* CH3CH(CH3)CH3 adsorbed on Al/Ru-terminated RuAl(110): optB88-vdW//rev-vdW-DF2 (remark: the same calculation in rev-vdW-DF2 missed its lab check) adsorption energy (negative if bound) -0.65 eV, formation energy (against CH4(g) and H2(g)) 1.25 eV
* initially clean W(110) after adsorption of 14.2 S atoms per nm², 0.85 nm² surface cell: r²SCAN+rVV10 (remark: a rebuilt layer, which a real surface needn't reach; from a provisional projection) mean S-W ICOHP (added S bonded to 3 W) -3.56 eV, mean S-W bond order ICOBI (added S bonded to 3 W) 0.59
* amorphous In-Ga-Zn-O (In:Ga:Zn = 3:2:1), O atom (neighbours Ga at 1.88 Å (which has 4 O), Ga at 2.02 Å (5 O), In at 2.29 Å (5 O), In at 2.39 Å (6 O)), non-defective cell, melt-quench realization 4, spectrum broadened by 1 eV, photon energies calibrated using the experimental ZnO peak: r²SCAN with a full core hole (remark: not checked against measurements; a learned potential made the glass) peak cross-section of the O K-edge absorption (1st of 4 peaks) 1.20 Mb, peak cross-section of the O K-edge absorption (2nd of 4 peaks) 0.87 Mb, peak cross-section of the O K-edge absorption (3rd of 4 peaks) 0.73 Mb, peak cross-section of the O K-edge absorption (4th of 4 peaks) 0.54 Mb
* zinc-blende AlP, point defect Niᵢ, electrically neutral, 1x10^20 defects/cc: HSE06 (partly with r²SCAN force constants) + T-matrix and Boltzmann transport (remark: the same calculation in r2SCAN missed its lab check; rough, as an atom is too loosely held to be harmonic) lattice thermal conductivity at 300 K (with only the defect's force-constant change, as if it had no mass) 69.3 W/(m K)
* orthorhombic Co₂Si (Pnma), random distribution of silicon vacancies, 9% Si-site defects, equivalent to 3.1 in every 100 lattice sites, spins initialized ferromagnetically, lattice vibrations neglected, direction-averaged: r²SCAN + Kubo-Greenwood on PBEsol geometries (remark: may be somewhat high, as the method gives the perfect crystal a resistivity too; unreliable and perhaps mostly an artifact, as the method gives even the perfect crystal a sizable resistivity; the host has few or slow carriers, so it may be off severalfold; any ferromagnetism of this host is weak, and may not be real; this functional tends to overestimate metals' moments) residual resistivity of one spin channel alone (spin parallel to the starting moments) 99 μΩ cm, residual resistivity of one spin channel alone (spin antiparallel to the starting moments) 370 μΩ cm
* bixbyite In₂O₃ (Ia-3), point defect Cr_{In}, charge +2, spin 1/2, on the In site with 6 O at a mean 2.19 Å, about C2 symmetry, nucleus: Cr with 6 O at 1.73 to 2.24 Å, part of the defect and with the most spin: r²SCAN on HSE06 geometries (remark: transition-metal guests' couplings missed their lab check; the orbital term is left out, and may be large; in a test radical the isotropic part was over 25% off the all-electron value) axial ⁵³Cr hyperfine coupling b (A∥ = a + 2b) 23.8 MHz
* hydroxylated bixbyite Y2O3(111), with 3.1 bridging OH per nm², O atom (in C5HF6O2; bonded to C, and to Y of the surface; one of 2 alike) of reacted hexafluoroacetylacetone (enol) (split into C5HF6O2 (on Y) and H (on O)), coverage 0.52 per nm²: r²SCAN ΔSCF on r²SCAN+rVV10 geometries (remark: not checked against measurements; other products may be lower) initial-state part of the O 1s shift (relative to O bonded to C in gaseous Hhfac) -1.39 eV
* cubic CoSi (P2₁3), suspended (110)-oriented film, 0.62 nm in thickness,, 12 atomic planes, Si termination top and bottom (termination plane 0.58 Å above the next Co/Si plane), top face covered by 3.7 F/nm² in an ordered layer: r2SCAN (remark: magnetic here, unlike the bulk, perhaps spuriously) relaxed interlayer spacing (layers 1 and 2 from the top) 0.520 Å, relaxed interlayer spacing (layers 2 and 3 from the top) 0.622 Å, relaxed interlayer spacing (layers 3 and 4 from the top) 0.220 Å
* Rh(EtCp)(cod) adsorbed on Rh(211) precovered with 11.2 H per nm², 1.78 nm² cell, cod: 1,5-cyclooctadiene: RPBE//rev-vdW-DF2 (remark: the same calculation in rev-vdW-DF2 missed its lab check on clean surfaces; an adsorbate's ring lies on the surface, and has nearly left its metal; an adsorbed state may be short-lived) change in adsorption energy from the clean surface (positive if weaker) 0.77 eV
* Cl atom on the mixed Al/Rh-terminated RhAl(110) surface bearing 5.9 AlCl/nm², surface cell area 1.01 nm²: rev-vdW-DF2 (remark: an adsorbed state may be short-lived) net Bader charge on the adsorbate -0.69 e, work function change on adsorption -0.01 eV, highest harmonic wavenumber of the adsorbate 197 cm-1
* bare silicon (001) surface with a 2×1 reconstruction, band of the bend of SiH bonded to Ge and two Si (2 modes per cell) at the reacting site after the step SiH3Cl(g) → SiH2Cl* + H* (at the two atoms of one dimer (bare Si and bare Ge)), cell area 2.4 nm²: PBEsol (remark: the product may have lower forms) harmonic wavenumber (intensity-weighted mean) 571 cm-1
* gaseous Rh(MeCp)(C2H4)2, name: bis(ethylene)(methylcyclopentadienyl)rhodium: G0W0@ωB97X-D3(BJ)//ωB97X-D3(BJ) (remark: not checked against measurements) binding energy of occupied level 7 (counted from the highest, with levels of like energy grouped) 10.4 eV, binding energy of occupied level 8 (counted from the highest, with levels of like energy grouped) 10.6 eV, binding energy of occupied level 9 (counted from the highest, with levels of like energy grouped) 12.0 eV, binding energy of occupied level 10 (counted from the highest, with levels of like energy grouped) 12.6 eV, binding energy of occupied level 11 (counted from the highest, with levels of like energy grouped) 12.8 eV, binding energy of occupied level 12 (counted from the highest, with levels of like energy grouped) 12.9 eV